At the DFT-LDA level, Pt substituting for Cu in CaScCuSe3 (Cmcm) (1 in 6) (remark: doubtful: it includes the strain energy of another functional's geometry) shows a substitutional energy of 0.82 eV. At the DFT (r2SCAN) level, a substitutional Co impurity at the Ni site in B1 Nb1 Ni1 (P-62m) (1 in every 9 substituted) shows a substitutional energy of 0.01 eV. At the OFR2 level, a substitutional Zr impurity at the Y site (site 1 of 2) in As5 P1 Y6 (C2/m) (1 in every 18 substituted) (remark: doubtful: it includes the strain energy of another functional's geometry) shows a substitutional energy of 0.88 eV. According to TM, a substitutional Si impurity at the As site in As1 P3 (R3) (1 in every 18 substituted) (remark: doubtful: it includes the strain energy of another functional's geometry) has a substitutional energy of 0.67 eV. At the PET-MAD-S 1.6 (machine-learned potential) level, Rh substituting for Y in M'-YTaO4 (P2/c) (1 in 4) shows a substitutional energy of 9.47 eV. According to DFT (r2SCAN), a substitutional Ge impurity at the Se site in stannite Cu2ZnSnSe4 (1 in every 16 substituted) has a substitutional energy of 2.20 eV. At the DFT (r2SCAN) level, a substitutional W impurity at the Nb site in eta-carbide Nb3Cr3C (1 in every 12 substituted) shows a substitutional energy of 0.50 eV. At the DFT (PBEsol) level, a substitutional Co impurity at the Pt site (site 1 of 3) in Pt4 Zr3 (R-3) (1 in every 16 substituted) shows a substitutional energy of 1.22 eV. At the hybrid DFT (HSE06) level, a substitutional Ag impurity at the Au site (8-fold site) in Au6 Mg1 (P4/mmm) (1 in every 24 substituted) shows a substitutional energy of 0.04 eV. At the PET-OMat-S (machine-learned potential) level, a substitutional Zr impurity at the Hf site in Hf1 Mg1 Pd2 (Fm-3m) (1 in every 8 substituted) shows a substitutional energy of 0.04 eV. At the SevenNet-l3i5 (machine-learned potential) level, a substitutional Nb impurity at the Ta site (site 1 of 4) in Ta15 W1 (Pm-3m) (1 in every 30 substituted) shows a substitutional energy of 0.01 eV. At the hybrid DFT (HSE06) level, a substitutional Si impurity at the C site in C1 S1 Sc1 Y1 (R3m) (1 in every 13 substituted) (remark: doubtful: it includes the strain energy of another functional's geometry) shows a substitutional energy of 1.18 eV. According to hybrid DFT (HSE06), a substitutional Al impurity at the Ge site (site 9 of 11) in Ge11 Sn1 (P1) (1 in every 33 substituted) has a substitutional energy of 0.27 eV. According to DFT (r2SCAN), a substitutional Ru impurity at the Si site in wurtz-stannite Cu2HgSiS4 (1 in every 4 substituted) has a substitutional energy of 1.88 eV. At the TPSS level, a substitutional S impurity at the O site in Ba2 I1 Na1 O6 (I4/mmm) (1 in every 18 substituted) (remark: doubtful: it includes the strain energy of another functional's geometry) shows a substitutional energy of 3.07 eV. According to PBEsol+D3, a substitutional Cl impurity at the F site (site 6 of 6) in As2 F12 Zn1 (P-1) (1 in every 36 substituted) (remark: doubtful: it includes the strain energy of another functional's geometry) has a substitutional energy of 1.94 eV. At the DFT-LDA level, a substitutional S impurity at the Te site (next to 1 Hg and 3 Mg) in ordered Mg0.25Hg0.75Se0.25Te0.75 (R3m) (1 in every 12 substituted) shows a substitutional energy of -0.78 eV. According to DFT (r2SCAN), a substitutional S impurity at the Se site in chalcopyrite CuBSe2 (1 in every 16 substituted) has a substitutional energy of -0.47 eV. According to DFT (r2SCAN), Pb substituting for In in Hf2Ir2Co2InGa (P-4m2) (1 in 4) has a substitutional energy of 1.17 eV. At the DFT (r2SCAN) level, a substitutional Si impurity at the Ge site (site 8 of 9) in C1 Ge9 (R3m) (1 in every 36 substituted) shows a substitutional energy of -0.36 eV. At the SOGGA level, Pd substituting for Ag (next to 5 Ag and 7 Pt) in Pt7Ag5 (P2/m) (1 in 10) (remark: doubtful: it includes the strain energy of another functional's geometry) shows a substitutional energy of -0.22 eV. According to DFT (r2SCAN), a substitutional Cu impurity at the Cd site in ordered Mg0.5Cd0.25Zn0.25S (I-42m) (1 in every 4 substituted) has a substitutional energy of 1.87 eV. At the r2SCAN+SOC level, Zr substituting for Mo in A15 Mo3Ge (Pm-3n) (1 in 24) shows a substitutional energy of -0.52 eV. According to r2SCAN+SOC, a substitutional La impurity at the Ba site (site 2 of 2) in Ba2 Ni1 P1 (R3m) (1 in every 14 substituted) (remark: doubtful: it includes the strain energy of another functional's geometry) has a substitutional energy of -0.42 eV.